{"compound": "Sc2Ru5AlB2", "space_group": "P4/mbm", "method": "r2SCAN", "interband contribution to ε_2 at 3 eV": 16, "interband contribution to ε_2 at 5 eV": 11}
{"compound": "PuIrIn5", "space_group": "P4/mmm", "system": "193Ir Mössbauer resonance", "method": "r2SCAN", "Ir isomer shift relative to Ir metal [mm/s]": -0.70}
{"compound": "TlNbF6", "space_group": "R-3", "method": "r2SCAN with spin–orbit coupling", "SOC-induced valence-band spin splitting [meV]": 0.00, "spin-splitting coefficient α_VB [eV Å]": 0.00, "conduction-band spin splitting [meV]": 0.00, "CB spin-splitting coefficient α [eV Å]": 0.00}
{"compound": "Cu2ZnSbS4", "space_group": "I-42m", "method": "r2SCAN", "electron occupation of the 5p subshell per antimony atom": 2.4, "electron occupation of the 3p subshell per sulfur atom": 4.9, "centre of gravity of the occupied S 3p states with respect to the Fermi energy [eV]": -4.16}
{"compound": "YVSe2S2", "space_group": "P-1", "method": "HSE06", "calculated direct band gap [eV]": 1.84, "calculated band gap with SOC [eV]": 1.71}
{"compound": "ScRhPdZn", "space_group": "F-43m", "method": "r2SCAN", "real part of the dielectric function at 633 nm": -3.7, "imaginary part of the dielectric constant at a wavelength of 633 nm": 16}
{"compound": "Yb2In3Ga", "space_group": "P3m1", "method": "r2SCAN", "mean Bader charge on ytterbium atoms [e]": 1.28, "mean Bader charge on indium atoms [e]": -0.61, "mean Bader charge on gallium atoms [e]": -0.72}
{"compound": "LaRh2Sn", "space_group": "Pmmn", "method": "r2SCAN", "interband contribution to ε_2 at 3 eV": 13, "interband contribution to ε_2 at 5 eV": 7.4}
{"compound": "SmDyNCl3", "space_group": "C2/m", "method": "r2SCAN+rVV10", "⟨V_Bader⟩(Sm) [Å3]": 17.0, "⟨V_Bader⟩(Dy) [Å3]": 15.0, "⟨V_Bader⟩(N) [Å3]": 17.0, "⟨V_Bader⟩(Cl) [Å3]": 29.0}
{"compound": "Y2AuZn2", "space_group": "C2/m", "method": "r2SCAN", "interband contribution to ε_2 at 0.5 eV": 96, "interband contribution to ε_2 at 0.75 eV": 60, "interband contribution to ε_2 at 1 eV": 42, "interband contribution to ε_2 at 1.25 eV": 29, "interband contribution to ε_2 at 1.5 eV": 20, "interband contribution to ε_2 at 2 eV": 9.5}
{"compound": "Hf2RhCu", "space_group": "P4/mmm", "method": "r2SCAN", "hyperbolic spectral bandwidth Δ(ħω) [eV]": 0.00, "average interband dielectric loss factor ε″ over the 800–2500 nm band": 27}
{"compound": "Sb4O5Br2", "space_group": "P21/c", "method": "r2SCAN", "⟨V_Bader⟩(Sb) [Å3]": 21.1, "⟨V_Bader⟩(O) [Å3]": 15.0, "⟨V_Bader⟩(Br) [Å3]": 36.9}